First-principles data

Bi2Ge2O7 [C2/m], (110) surface, 17.0 Å film
functional: r²SCAN
electron affinity χ: 3.7 eV

(0001) Sr3CoC3N3 surface [P6_3/m, no. 176], t_film = 10.7 Å
functional: r²SCAN
electron affinity χ: 1.6 eV

Ba3FeTa2O9 (barium iron tantalum oxide) [P-3m1, no. 164], neutral oxygen vacancy (next to 1 Fe and 1 Ta), 30-atom supercell, referenced to the pure elements
functional: GGA-PBEsol
E_form: 5.8 eV

intermetallic HfSc2Ru2Ga [I4/mmm, no. 139]
functional: PET-OMAD-S (machine-learned potential)
ΔEf: -0.6 eV/atom

(110) intermetallic ScTiIrNi surface [F-43m, no. 216], t_film = 8.8 Å
functional: r²SCAN+rVV10
WF: 3.9 eV

Zr10Si7 (zirconium silicide) [P-31m, no. 162], neutral zirconium vacancy (site 1 of 3), 34-site supercell
functional: LDA
electronic DOS in a window of about ±0.4 eV centered on the Fermi energy: 0.621 states/eV per atom

BeAl2SiN4 [I-42m, no. 121]
functional: LAK
computed maximum gap around the Fermi energy: 4.510 eV
computed energy separation between the highest filled and lowest empty states: 4.510 eV

Cs2PdH2 (cesium palladium hydride) [Pnnm, no. 58], (001) slab, t_film = 16.3 Å
functional: LDA
remark: doubtful: it includes the strain energy of another functional's geometry
γ_surf: 0.2 J/m2

RaPtBiO6 (radium platinum bismuth oxide) [P312, no. 149]
functional: r²SCAN
electronic DOS in a window of about ±0.4 eV centered on the Fermi energy: 0.635 states/eV per atom

intermetallic YNiIn2 [Cmcm, no. 63]
functional: LDA
electronic DOS in a window of about ±0.2 eV centered on the Fermi energy: 0.495 states/eV per atom

intermetallic HfWCr4 [F-43m, no. 216], copper substitutional on chromium, 1 out of 16
functional: rMS-RPBEl
remark: doubtful: it includes the strain energy of another functional's geometry
energy of substitution: 0.5 eV

Pb4SnSe4Te [Cm, no. 8], neutral lead vacancy (site 2 of 4), 30-atom supercell, referenced to the pure elements
functional: SevenNet-l3i5 (machine-learned potential)
E_form: 1.1 eV